DFT results

formula & space group & case & functional & adsorption energy of whole H2 in r2SCAN [eV] \\
\hline
CaCdGe & #189 & (11-21) surface & r2SCAN & -0.12 \\
Mg4Se3S & #160 & (11-20) surface & r2SCAN & -0.14 \\
Co4MnS8 & C2/m & (11-1) surface & r2SCAN & -0.22 \\
MgBeSn2P4 & I-4 & (100) surface & r2SCAN & -0.15 \\
Sc4AsS3 & #166 & (01-18) surface & r2SCAN & -0.15 \\
Ca2Cu2HfS5 & #12 & (10-1) surface & r2SCAN & -0.16 \\
GaCr4S8 & #216 & (100) surface & r2SCAN & -0.09 \\
CaGd2Ni2Sn7 & #65 & (010) surface & r2SCAN & -0.12 \\
MgZr4N5 & #87 & (310) surface & r2SCAN & -0.15 \\
Tb3CuGeSe7 & #173 & (10-10) surface & r2SCAN & -0.21 \\
Ca3Bi2O & #63 & (130) surface & r2SCAN & -0.09 \\
Y3In5 & #63 & (111) surface & r2SCAN & -0.22 \\
Sc5AsSe4 & Immm & (100) surface & r2SCAN & -0.28 \\
InTi3N2 & #194 & (10-10) surface & r2SCAN & -0.24 \\
Zr5Al2C3 & #166 & (0001) surface & r2SCAN & -0.22 \\
Mg2TeSe & #160 & (11-20) surface & r2SCAN & -0.11 \\